First-principles data

CaLa3Rh4Sn8 (Cm)
functional: HSE06
density of states within about 0.4 eV of the Fermi energy: 0.323 states/eV per atom
ΔE_mix vs. Cmcm CaRhSn₂ and Cmcm LaRhSn₂: -0.348 meV/atom

SrAu₂Ga₂ (Cmme)
functional: r2SCAN+D3(BJ)-ATM
density of states within about 0.4 eV of the Fermi energy: 0.409 states/eV per atom

Pd₃NiSe₈ (C2/m)
functional: r2SCAN+rVV10
density of states within about 0.4 eV of the Fermi energy: 0.386 states/eV per atom

Ta₄Pt (I4/m)
functional: BEEF-vdW
density of states within about 0.4 eV of the Fermi energy: 0.771 states/eV per atom